DFT results

| formula | space group | functional | volume per atom [Å³/atom] |
|---|---|---|---|
| BaBeHP | P3m1 | rVV10+SOC | 17.6 |